Calculated properties

Crystal	Symmetry	Case	Functional	Remark	Result
amorphous In-Zn oxide (In:Zn = 2:1)	-	O atom (bonded to 2 In and 2 Zn; 2.70 Å from the defect) at two interstitial H from a split H2 (charge 0; as one H on metal and a hydroxyl; the metals nearest to either H are Zn at 1.6 Å, Zn at 2.4 Å, In at 2.5 Å, Zn at 2.6 Å and In at 2.7 Å)	HSE06 on r2SCAN geometries	such values missed their lab check; a learned potential made the glass	oxygen-17 quadrupolar coupling C_Q 3.42 MHz
single chromium atom on the (100) face of palladium	-	-	PBEsol	-	nearest-neighbor Pd distance at the lowest-energy site 2.41 angstrom; adatom height at the lowest-energy site, relative to the outermost atom of the clean surface 1.40 angstrom; Bader charge at the preferred adsorption site 0.80 e; adatom local spin magnetic moment, magnitude, by Hirshfeld analysis at the energetically most favorable site 3.20 μB
4H-SiC	P63mc	Al on Si's site next to Si on C's site, in its lowest form at each charge	r2SCAN	the pair may not be bound; not checked against measurements	relaxation volume at charge -1, Fermi level at the top of the valence band 18.8 Å^3; ΔV_rel (q = -1, EF = EC) 18.4 Å^3; slope of defect formation energy vs. (001) biaxial tensile strain, charge state -1, Fermi level at VBM -485 meV/%; slope of defect formation energy vs. tensile strain, uniaxial stress along [100], charge -1, Fermi level at the valence band edge -194 meV/%
Si(100)-(2×1), with one Cl on each dimer atom	-	etch step (*Si)SiCl3 + Br(g) → *Si• + SiBrCl3(g) (Br• breaking the last Si-Si back bond; once the site has reacted with 2 Cl2), 1.18 nm² cell	HSE06-D3(BJ)//r2SCAN+rVV10	this method missed its lab check on barriers; a lower path may exist; includes the strain of a crowded layer; semilocal DFT tends to lower or remove radicals' barriers	intrinsic barrier from the adsorbed state 0.74 eV
0.781 at.% Be-substituted Si (Fd-3m, impurity density 3.9×10²⁰ cm⁻³)	-	neutral dopants in a periodic supercell, undoped r2SCAN lattice parameters, without SOC	HSE06 on r2SCAN geometries	not checked against measurements	retained spectral weight (unfolded band, Fermi surface) 60 %; Be character of the band at the Fermi surface 7.0 %; contribution of the replaced host atom to the band at the Fermi surface before doping 0.8 %
Si–N bond cleavage by aqueous OH⁻ in the silicon nitride cluster model SiF3-N(SiH3)2	-	2 additional explicit water molecules, 1 M etchant, associative mechanism	LC-ωPBE-D3(BJ)/SMD//B3LYP-D4	this method missed its lab check; the change with temperature is unreliable; ωB97M-V's Si-N barriers are far below those from measured etch rates	log10(k_Eyring/s⁻¹) per bond at 80 °C with 1 mol/L etchant 1.7
SiH2(NH2)–SiH3 in aqueous solution	-	prior to attack on the bond marked by the dash	ωB97M-V/SMD//B3LYP-D4	-	Wiberg bond index of the Si–Si bond to the leaving group 0.95; IAO net charge q(Si) of the central atom 0.80 e; q_IAO(leaving Si) 0.33 e; E(HOMO) -9.054 eV; LUMO energy (may be a diffuse state) 1.137 eV
the gas-phase insertion WOF4 + SiF2 → WO(SiF3)F3	-	-	PW6B95-D3(BJ)//ωB97X-D3(BJ)	the same calculation in ωB97M-V missed its lab check on transition metals' reaction enthalpies	ΔH_rxn at 298 K -140.4 kJ mol⁻¹
clean, distorted cubic TaN(100) surface	-	F atom (bonded to W) of intact adsorbed WF6, adsorbed at an areal density of 0.65/nm²	PBEsol ΔSCF on r2SCAN+rVV10 geometries	its lab check passed, but had no case like this; the thin slab distorts; the surface is metastable, as it has a lower form; a lower magnetic state wasn't used; the slab is probably too thin, so it may be 0.4 eV off; a bond of the surface opens	F 1s binding energy (referenced to the Fermi level, calibrated to one measured line) 683.57 eV
ferroelectric t-PbZr0.5Ti0.5O3(001) (P4mm) between (001)-oriented nickel plates with no voltage across them	-	16 cation planes thick, ending in (Zr,Ti)O2 below and PbO above, ordered alloy, fcc Ni strained to fit the film, single domain, polarized away from the top interface, planes counted from the interface that the polarization points away from	r2SCAN+rVV10	not checked against measurements; an interface reacted	g(EF) for cation layer 13 0.0072 per eV per cation; g(EF) for cation layer 14 0.22 per eV per cation; g(EF) for cation layer 15 0.028 per eV per cation; g(EF) for cation layer 16 0.18 per eV per cation
InMe3 adsorbed on GaAs(100)-(2×2), ending in As-S pairs	-	molecular adsorption, coverage 0.78 nm⁻²	r2SCAN+rVV10	not checked against measurements; at best metastable, as a reacted form is lower in r2SCAN+rVV10	adsorption energy, defined as E(adsorbate/surface) − E(surface) − E(free adsorbate) -0.90 eV
SiH3CH3 + H2 → SiH4 + CH4 (gas-phase protonolysis)	-	-	ωB97M-V//ωB97X-D3(BJ)	-	ΔH_rxn at 298 K -16.7 kJ mol⁻¹; Gibbs free energy of reaction at 100 °C and 1 bar -18.6 kJ mol⁻¹; Gibbs free energy of reaction at 200 °C and 1 bar -18.5 kJ mol⁻¹; Gibbs free energy of reaction at 300 °C and 1 bar -18.0 kJ mol⁻¹; Gibbs free energy of reaction at 400 °C and 1 bar -17.3 kJ mol⁻¹